## 4H-SiC (P63mc), Si on C's site next to interstitial O, 4H polytype, charge 0, on the C site with 4 Si at 1.89 Å, atom: C with 4 Si at 1.80 to 1.95 Å and 1 O at 2.30 Å, 2.3 Å from the defect
r2SCAN ΔSCF results
remark: such values missed their lab check
C 1s binding energy shift with respect to the corresponding site in the pristine bulk: -0.47 eV
C 1s core-level shift with respect to the site-averaged pristine bulk value: -0.50 eV
C 1s initial-state CLS vs. the equivalent site in defect-free bulk: -0.45 eV
final-state term of the C 1s CLS (referenced to the equivalent site in the defect-free bulk): -0.02 eV

## β-Si3N4(0001) (6.0 OH/nm², 6.0 NH/nm²), C atom (bonded to H, 2 C and Mg; one of 10 alike) of intact adsorbed MgCp2, coverage 0.67 per nm²
HSE06 ΔSCF on r2SCAN+rVV10 geometries results
remark: not checked against measurements; the surface is metastable, as it has a lower form
C 1s binding energy shift relative to C bonded to H, 2 C and Mg in gas-phase MgCp2: -1.10 eV

## clean (0001) surface of ruthenium, C atom (bonded to 3 H and C; one of 4 alike) of intact adsorbed Hf(OEt)4, coverage 0.63 per nm²
RPBE ΔSCF on r2SCAN+rVV10 geometries results
remark: not checked against measurements
core-level C 1s binding-energy shift (relative to C bonded to 3 H and C in gaseous Hf(OEt)4, after adding the adsorbate-free surface's work function): -1.06 eV

## SiO2(101) (α-cristobalite, single SiOH: 4.9 nm⁻²), C atom (in C4H12NOSi; bonded to N and 3 C) of the adsorbed product of the step O-SiH2(NHtBu)* + OH → O-SiH(NHtBu)(OH)* + H (earlier: SiH2(NHtBu)2 binds at O-H and loses NHtBu as tBuNH2), coverage 0.61 per nm²
r2SCAN ΔSCF on r2SCAN+rVV10 geometries results
remark: not checked against measurements; the product may have lower forms
core-level C 1s binding-energy shift (relative to C bonded to N and 3 C in gaseous SiH2(NHtBu)2): 0.21 eV
initial-state part of the C 1s shift (relative to C bonded to N and 3 C in gaseous SiH2(NHtBu)2): 0.72 eV
final-state (screening) part of the C 1s shift (relative to C bonded to N and 3 C in gaseous SiH2(NHtBu)2): -0.51 eV

## (111)-oriented CoSi2 with a bare surface ending in the atomic planes Si, Co, Si, C atom (bonded to 3 H and C; one of 2 alike) of intact adsorbed iPrOH, coverage 0.91 per nm²
r2SCAN ΔSCF on r2SCAN+rVV10 geometries results
remark: not checked against measurements; the hole is probably overscreened in this small cell
core-level C 1s binding-energy shift (relative to C bonded to 3 H and C in gaseous iPrOH, a mean over 2 such atoms, after adding the adsorbate-free surface's work function): 0.12 eV
final-state (screening) part of the C 1s shift (relative to C bonded to 3 H and C in gaseous iPrOH, a mean over 2 such atoms, after adding the adsorbate-free surface's work function): -1.61 eV

## HfO2(-111) (monoclinic, hydroxylated, 2.3 terminal OH nm⁻² + 2.3 bridging OH nm⁻²), C atom (in C2H6GaO; bonded to 3 H and C) of the adsorbed product of the step O-GaEt2* + H2O → O-GaEt(OH)* + C2H6 (earlier: GaEt3 binds at O-H and loses Et as C2H6), coverage 0.76 per nm²
PBEsol ΔSCF on r2SCAN+rVV10 geometries results
remark: not checked against measurements; the product may have lower forms
BE(C 1s) − BE(C 1s of C bonded to 3 H and C in gaseous GaEt3): -0.21 eV

## bare, unpassivated (-111) surface of the monoclinic polymorph of ZrO2, C atom (bonded to O and 2 C, and to O of the surface) of intact adsorbed acetone, coverage 0.75 per nm²
HSE06 ΔSCF on r2SCAN+rVV10 geometries results
remark: not checked against measurements; a bond of the surface opens
core-level C 1s binding-energy shift (relative to C bonded to O and 2 C in gaseous acetone): -1.17 eV

## clean (110) surface of tungsten, C atom (in CH2; bonded to 2 H, and to 3 W of the surface) of the adsorbed product of the step Me* → CH2* + H* (earlier: Me is adsorbed alone), coverage 0.88 per nm²
RPBE ΔSCF on r2SCAN+rVV10 geometries results
remark: not checked against measurements; the product may have lower forms
XPS chemical shift of C 1s vs. C bonded to 4 H in CH4(g) (adsorbate-free surface work function added): -2.51 eV

## hydroxyl-covered wurtzite-type ZnO(0001) bearing 5.6 bridge-bonded OH groups per square nanometer, C atom (in C2H5OZn; bonded to 3 H and C) of the adsorbed product of the step O-ZnEt* + H2O2 → O-Zn(OEt)* + H2O (earlier: ZnEt2 binds at O-H and loses Et as C2H6), coverage 0.92 per nm²
r2SCAN ΔSCF on r2SCAN+rVV10 geometries results
remark: not checked against measurements; the slab has an unscreened polarization field; the product may have lower forms
C 1s XPS binding-energy shift relative to C bonded to 3 H and C in gaseous diethylzinc (DEZ): -2.16 eV
initial-state part of the C 1s shift (relative to C bonded to 3 H and C in gaseous ZnEt2): -1.18 eV
ΔEFS(C 1s) relative to C bonded to 3 H and C in gaseous ZnEt2: -0.98 eV

## Pt(111)-(2×2) with 0.25 ML of O in fcc sites, C atom (in C9H9O3Ru; bonded to O and Ru, and to Pt of the surface; C-O 1.17 Å, C-Ru 2.00 Å, C-surface Pt 2.04 Å) of the adsorbed product of the step Ru(dmbd)(CO)3 → C9H9O3Ru* + H* (Ru(dmbd)(CO)3 dissociates at a C-H bond of one of the diene's methyls; dmbd = 2,3-dimethylbutadiene), coverage 0.94 per nm²
PBEsol ΔSCF on r2SCAN+rVV10 geometries results
remark: not checked against measurements; the program warned about the relaxation's electronic state; the product may have lower forms
C 1s core-level shift (work function of the adsorbate-free surface added) with respect to C bound to O and Ru in gaseous Ru(dmbd)(CO)3: -0.94 eV

## bare amorphous Al2O3, C atom (bonded to 2 C and O, and to O of the surface) of intact adsorbed acetylacetone (enol), coverage 0.90 per nm²
HSE06 ΔSCF on r2SCAN+rVV10 geometries results
remark: not checked against measurements; one small patch, and a learned potential made the glass; at best metastable, as a reacted form is lower
C 1s CLS (ref. C in gas-phase acacH, bonded to O and 2 C, heavy-neighbour distances 1.25, 1.43 and 1.50 Å): 1.30 eV

## clean C54 TiSi2(001) surface, C atom (in C3H9Si; bonded to 3 H and Si, and to Ti of the surface) of reacted SiMe3F (split into C3H9Si (on Si and Ti) and F (on Ti)), coverage 0.64 per nm²
PBEsol ΔSCF on r2SCAN+rVV10 geometries results
remark: not checked against measurements; the thin slab distorts; the surface is metastable, as it has a lower form; other products may be lower
core-level C 1s binding-energy shift (relative to C bonded to 3 H and Si in gaseous SiMe3F, after adding the adsorbate-free surface's work function): -1.77 eV

## pristine AlN(10-10), C atom (bonded to 2 F and C, and to N of the surface) of intact adsorbed hexafluorobutadiene, coverage 1.08 per nm²
HSE06 ΔSCF on r2SCAN+rVV10 geometries results
remark: not checked against measurements; at best metastable, as a reacted form is lower
C 1s XPS chemical shift referenced to the C atom bonded to C and 2 F in the free C4F6 molecule: -1.17 eV

## bare Ge(100), with buckled dimers (p(2×2)), C atom (bonded to 3 H and Pt; one of 3 alike) of intact adsorbed Pt(MeCp)Me3, coverage 0.78 per nm²
HSE06 ΔSCF on r2SCAN+rVV10 geometries results
remark: not checked against measurements; partly dissociated, with a bond stretched by over 18%; at best metastable, as a reacted form is lower
core-level C 1s binding-energy shift (relative to C bonded to 3 H and Pt in gaseous Pt(MeCp)Me3): -1.21 eV

## NH2- and H-passivated Si(100)-2×1 (one of each per dimer, NH2 lining one side of the row and H the other), C atom (bonded to 3 H and C; one of 3 alike) of intact adsorbed GaEt3, coverage 0.85 per nm²
PBEsol ΔSCF on r2SCAN+rVV10 geometries results
remark: not checked against measurements
BE(C 1s) − BE(C 1s of C bonded to 3 H and C in gaseous GaEt3): -1.87 eV

## Ir(111)-(2×2) with 0.25 ML of O in fcc sites, C atom (bonded to 3 H and Si; one of 2 alike) of intact adsorbed SiMe2Cl2, coverage 0.98 per nm²
PBEsol ΔSCF on r2SCAN+rVV10 geometries results
remark: not checked against measurements; at best metastable, as a reacted form is lower
core-level C 1s binding-energy shift (relative to C bonded to 3 H and Si in gaseous SiMe2Cl2, after adding the adsorbate-free surface's work function): -0.77 eV